Calculated properties

r2SCAN+U predicts that monoclinic CsCrP2O7 in P21/c has a shear modulus of 49.4 GPa, a Young's modulus of 119 GPa, a Poisson ratio of 0.21, a density of 3.88 g/cm³, a hydrostatic bulk modulus of 68.0 GPa and a universal anisotropy index of 0.48.
DFT-r2SCAN gives Ti3Fe4Si4 in Immm a shear modulus of 88.0 GPa, a Young's modulus of 221 GPa, a Poisson ratio of 0.26, a density of 5.43 g/cm³, a hydrostatic bulk modulus of 152 GPa and a universal anisotropy index of 0.54.
r2SCAN+rVV10 predicts that trigonal NiCo2Te6 in P-31m has a shear modulus of 22.8 GPa, a Young's modulus of 59.7 GPa, a Poisson ratio of 0.31, a density of 7.71 g/cm³, a hydrostatic bulk modulus of 44.3 GPa and a universal anisotropy index of 2.1.
DFT-r2SCAN predicts that tetragonal Sc3PdGa2 in P4/mmm has a shear modulus of 42.7 GPa, a Young's modulus of 112 GPa, a Poisson ratio of 0.30, a density of 5.72 g/cm³, a hydrostatic bulk modulus of 95.0 GPa and a universal anisotropy index of 1.1.
DFT-r2SCAN predicts that Zr2FeRu in P4/mmm has a shear modulus of 75.4 GPa, a Young's modulus of 196 GPa, a Poisson ratio of 0.30, a density of 8.40 g/cm³, a hydrostatic bulk modulus of 161 GPa and a universal anisotropy index of 0.64.
DFT-r2SCAN gives FePt6Al in P4/mmm a shear modulus of 95.0 GPa, a Young's modulus of 253 GPa, a Poisson ratio of 0.33, a density of 17.7 g/cm³, a hydrostatic bulk modulus of 249 GPa and a universal anisotropy index of 0.31.
DFT-r2SCAN predicts that cubic Ba8Pt4Sc3O18 in Pm-3m has a shear modulus of 55.1 GPa, a Young's modulus of 142 GPa, a Poisson ratio of 0.29, a density of 6.98 g/cm³, a hydrostatic bulk modulus of 114 GPa and a universal anisotropy index of 0.23.
DFT-r2SCAN gives rhombohedral RbRhSe2 in R-3m a shear modulus of 31.7 GPa, a Young's modulus of 80.5 GPa, a Poisson ratio of 0.27, a density of 5.97 g/cm³, a hydrostatic bulk modulus of 57.1 GPa and a universal anisotropy index of 1.4.